DFT results

## InPd4BiSb2 in Imm2
LDA results
D(E) averaged from about 0.4 eV below to about 0.4 eV above E_F: 0.478 states/eV per atom

## MnCo2 in Fd-3m, Fe_{Mn}, 1 out of 8
HSE12 results
remark: doubtful: the cell isn't fully relaxed
D(E) averaged from about 0.4 eV below to about 0.4 eV above E_F: 0.291 states/eV per atom
spin polarization near E_F: -33.67 %
cell spin magnetic moment: 61.19 Bohr magnetons
maximum local spin moment: 4.193 Bohr magnetons

## Sr4BiP2 in I-42d, Pb_{Bi}, 1 out of 4
r2SCAN+rVV10 results
D(E) averaged from about 0.4 eV below to about 0.4 eV above E_F: 0.584 states/eV per atom

## TiS2I2 in P-1, atomically thin sheet, 1-layer
vdW-DF-C09 results
ionization energy: 5.74 eV

## NaSr4Ta3O12 in Im-3m
PBEsol results
mean atomic volume: 13.3 Å³ per atom

## ScSe2 in C2/m, (001) face, 10.4 Å thick film
HSE06 results
calculated band gap: 1.79 eV

## LaNiCu2 in P-1, (110) face, 12.1 Å thick film
r2SCAN results
mean nearest-neighbor separation: 2.506 angstrom
geometric slab thickness excluding atomic radii: 10.25 angstrom
shortest interatomic distance: 2.392 angstrom

## HfZr2Fe6Al3 in Immm
MACE-MPA-0 (machine-learned potential) results
aggregate shear-wave velocity V_S: 3.354 km s⁻¹
Debye temperature from elastic wave velocities: 460.2 K

## AuCu2Sn3 in R-3c, neutral V_{Sn}, 24-atom simulation cell
r2SCAN results
average outward relaxation of the first-neighbor shell around the defect: 0.001 angstrom
largest displacement of a host atom: 0.110 angstrom

## half-Heusler MgNiSb in F-43m, Cd substituting for Mg, 6.25% Cd
SG4 results
D(E) averaged from about 0.4 eV below to about 0.4 eV above E_F: 0.478 states/eV per atom

## ZrCd in P4/nmm
PBEsol results
D(E) averaged from about 0.4 eV below to about 0.4 eV above E_F: 0.705 states/eV per atom

## Hf4MoWPb2 in P4/mmm
PET-OMat-S (machine-learned potential) results
remark: doubtful: it relaxed to a cell whose proportions differ from the given one's by over 8%
mean atomic volume: 21.1 Å³ per atom

## Mg8Au3Bi2 in Cmmm, (010) face, 7.3 Å thick film
r2SCAN results
surface energy: 0.61 J/m2

## Co2AlSi in Fm-3m
r2SCAN+rVV10 results
D(E) averaged from about 0.4 eV below to about 0.4 eV above E_F: 0.280 states/eV per atom
spin polarization near E_F: 54.86 %
maximum local spin moment: 0.732 Bohr magnetons

## Sr2Rh4BiSb3 in C222, Sn_{Sb} (5-fold site), 1 out of 9
HISS results
D(E) averaged from about 0.4 eV below to about 0.4 eV above E_F: 0.401 states/eV per atom

## nickel disilicide in Fm-3m, Hf_{Ni}, 1 out of 8
r2SCAN results
average distance from the dopant site to its 8 nearest neighbors: 2.607 angstrom
lattice volume change on a per-atom basis: 5.862 %

## w-boron nitride in P63mc, Cl_{N}, with 4.17% chlorine
r2SCAN results
remark: doubtful: the cell's symmetry or starting geometry may have kept it from a lower structure
unit cell dimension a: 2.572 angstrom
unit-cell parameter c: 4.266 angstrom
average distance from the dopant site to its 4 nearest neighbors: 1.867 angstrom
lattice volume change on a per-atom basis: 3.638 %

## Ta2VFe in Fm-3m, (110) surface, 10.8 Å film
PBEsol results
surface energy: 2.90 J/m2

## Pd4Ag5 in I4/mmm, (001) face, 7.9 Å thick film
HSE12s results
work function: 4.57 eV

## Ba3Ga2Si4 in C2/m
HSE06 results
calculated band gap: 0.00 eV

## Th3Sb4 in I-43d
OFR2 results
calculated highest occupied to lowest unoccupied eigenvalue gap: 0.183 eV

## LaAgPb, film with its surfaces parallel to the (11-20) planes, around 7 Å in thickness
PBEsol results
unit cell dimension a: 7.751 angstrom
lattice constant b: 8.424 angstrom
mean nearest-neighbor separation: 3.001 angstrom
geometric thickness (center to center of the outermost atoms): 5.328 angstrom

## HfAuZn4 in P6/mmm, (11-20) face, 4.3 Å thick film
r2SCAN+D3(BJ)+SOC results
remark: doubtful: it includes the strain energy of another functional's geometry
surface energy: 1.52 J/m2

## RuCu2Al6 in P-3m1, (10-11) face, 9.9 Å thick film
optB88-vdW results
remark: doubtful: it includes the strain energy of another functional's geometry
surface energy: 1.53 J/m2